{"compound": "hexagonal PtSnY(10-10) slab", "space_group": "P-62m", "system": "12.9 Å thick film", "method": "PET-OMat-S (machine-learned potential)", "surface energy [J/m²]": 1.14}
{"compound": "orthorhombic Mo4Pt4Ru4TaW3", "space_group": "Immm", "method": "DFT-PBEsol", "volume [Å³ per atom]": 14.8}
{"compound": "MgMnVP2O8F2", "space_group": "P-1", "system": "neutral P vacancy, 30-atom cell, from the pure elements", "method": "DFT-HSE06", "remark": "doubtful: it includes the strain energy of another functional's geometry", "formation energy [eV]": 10.71}
{"compound": "delafossite CuGaO2", "space_group": "R-3m", "system": "Na substitutional on Ga (NaGa), doped with 25% sodium", "method": "SOGGA", "net spin moment of the cell [μB]": 2, "largest spin moment on one atom [μB]": 0.299}
{"compound": "AsP3", "space_group": "Cm", "system": "sheet, 4 layers", "method": "rVV10", "remark": "doubtful", "ionization energy [eV]": 5.39}
{"compound": "Pt3Au", "space_group": "Pmmm", "system": "(110) surface, 11.4 Å film", "method": "WC", "remark": "doubtful: it includes the strain energy of another functional's geometry", "surface energy [J/m²]": 1.64}
{"compound": "tetragonal Rh3Si", "space_group": "I4/mcm", "method": "MACE-MPA-0 (machine-learned potential)", "remark": "without LO-TO splitting", "highest zone-center phonon [cm⁻¹]": 365}
{"compound": "monoclinic As2Ga5NPSb", "space_group": "Cm", "method": "DFT-r2SCAN", "density of states within about 0.4 eV of the Fermi level [states/eV per atom]": 0.050, "energy of mixing from Ga5N2As2Sb and Ga5P2As2Sb in the Cm structure [meV/atom]": 0.872}
{"compound": "Ti8HfVGe6", "space_group": "I-42m", "method": "PET-OMat-S (machine-learned potential)", "shear modulus (Hill average) [GPa]": 61.47, "Young's modulus (Hill average) [GPa]": 159.2, "highest zone-centre vibration of the computed cell [cm⁻¹]": 307.8, "energy of mixing from Ti4VGe3 and Ti4HfGe3 in the I4/mcm structure [meV/atom]": -0.915, "Poisson's ratio (Hill average)": 0.295, "longitudinal speed of sound in a polycrystal [km/s]": 5.604}
{"compound": "tetragonal BaIn2IrPd(100) slab", "space_group": "P4/nmm", "system": "7.0 Å thick film", "method": "HSEsol+SOC", "work function [eV]": 3.63}
{"compound": "orthorhombic Ge4Ni3RuSr2", "space_group": "C222", "method": "HSEsol", "calculated band gap [eV]": 0.00}
{"compound": "cubic MnNiSn", "space_group": "F-43m", "method": "DFT-PBEsol", "elastic Debye temperature [K]": 311.7}
{"compound": "orthorhombic AsMgPd2(001) slab", "space_group": "Pnma", "system": "8.4 Å thick film", "method": "DFT-HSE06", "calculated band gap [eV]": 0.00}
{"compound": "trigonal Br2V", "space_group": "P-3m1", "system": "neutral vacant Br site (Va_Br), supercell of 27 atoms", "method": "r2SCAN+rVV10", "remark": "not the ground state", "net spin moment of the cell [μB]": 28, "largest spin moment on one atom [μB]": 2.826}
{"compound": "monoclinic MoSe2Te2V", "space_group": "Pm", "system": "2D form, 2-layer-thick film", "method": "DFT-r2SCAN", "remark": "doubtful", "work function [eV]": 5.24}
{"compound": "orthorhombic Hg2MgTe3", "space_group": "Imm2", "system": "Ga substitutional on Mg (GaMg), substituted fraction x = 1/5", "method": "mBJ", "calculated widest gap near the Fermi level [eV]": 0.721, "calculated gap between filled and empty levels [eV]": 0.000}